First-principles data

amorphous InGaZnO4 of low density (5.53 g/cm³), In atom (neighbours O at 2.00, 2.08, 2.14, 2.15 and 2.65 Å; nearest metal In at 3.11 Å; 4.82 Å from the defect) at an O vacancy (charge +1; the missing O was bonded to 2 Ga and 3 Zn; nearest metals Ga at 1.6 Å, Zn at 2.3 Å, Zn at 2.4 Å, Ga at 2.4 Å and Zn at 2.4 Å); HSE06 on r2SCAN geometries (remark: a learned potential made the glass; this form is never the stable one in HSE06); net s spin on the atom (in its PAW sphere): 0.002 electrons; net p spin on the atom (in its PAW sphere): 0.001 electrons; net d spin on the atom (in its PAW sphere): 0.000 electrons
bare Mo(110) slab, reaction BuCCH → C6H9* + H* (by C-H scission; BuCCH = 1-hexyne), 1.12 nm² cell, gas at 10 Pa; transition-state theory on optB88-vdW//r2SCAN+rVV10 (remark: r2SCAN+rVV10 missed its lab check on sticking probabilities); Arrhenius activation energy of the reaction from the adsorbed state (250 °C): 1.00 eV; log10 of the rate constant of the reaction from the adsorbed state in s⁻¹ (250 °C): 3.8; log10 of the reverse rate constant in s⁻¹ (250 °C): 2.7; log10 of the reaction probability per collision (250 °C): 0.0
monoclinic-phase HfO₂(001) capacitor with Ti₃AlC(001) electrodes, model's 3 Al atoms bonded to eight Ti and one O in the electrode in a stack; PBEsol on r2SCAN geometries (remark: atoms' shifts narrowly missed their lab check; one small model of the interface; the stack's own moments are left out; the frozen core made Al's shifts 12% off in test molecules); mean initial-state Al 2p binding-energy shift (relative to the mean line inside the electrode): 0.64 eV; lowest initial-state Al 2p binding-energy shift (relative to the mean line inside the electrode): 0.40 eV; highest initial-state Al 2p binding-energy shift (relative to the mean line inside the electrode): 0.77 eV
H-terminated Si(001)-(2×1) apart from the reaction site, with one P atom in the nearest equivalent top-layer site not bonded to the reaction site, reaction Cl* + H* → HCl(g) (recombinative desorption) at neighbouring atoms of two dimers in one row (Si-Cl and Si-H), no H on P, 2.36 nm² cell; rev-vdW-DF2//r2SCAN+rVV10 (remark: r2SCAN+rVV10 missed its lab check on barriers; a lower path may exist); activation barrier: 2.74 eV; reverse barrier (from the adsorbed products): -0.14 eV; overall barrier (largest rise from any state to a later one, desorption included): 3.08 eV
DEA reaction of an isolated Ag(PH₃) molecule yielding Ag⁻ and neutral PH₃; B2GP-PLYP-D3(BJ)//ωB97X-D3(BJ) (remark: not checked against measurements); thermochemical threshold energy at 0 K: -0.93 eV
ruthenium aluminide (RuAl) [Pm3̄m, No. 221], in biaxial tension in (100), equal strains in the plane, free along its normal; r²SCAN (remark: run without spin, though a magnetic state lies lower at the highest stress; past the first instability in r2SCAN); mean in-plane true stress (at 12% biaxial strain): 30.2 GPa; mean in-plane true stress (at 14% biaxial strain): 32.2 GPa; mean in-plane true stress (at 16% biaxial strain): 33.4 GPa; mean in-plane true stress (at 18% biaxial strain): 32.6 GPa
layered hexagonal (held flat) GaN with Mg on 25% of the cation sites and Ti on 25% of the cation sites, stress-free, one quasi-random Ga24Mg12Ti12N48 cell; HSE06 on r2SCAN+rVV10 geometries (remark: not checked against measurements); highest filled level relative to the wurtzite phase's (aligned at the anions): 0.30 eV; lowest empty level relative to the wurtzite phase's (aligned at the anions): -0.30 eV
gas-phase electron-impact dissociative ionization WHCl₅ + e⁻ → H⁺ + WCl₅ + 2e⁻; r2SCAN-D4//ωB97X-D3(BJ) (remark: not checked against measurements); thermochemical threshold energy at 0 K: 15.05 eV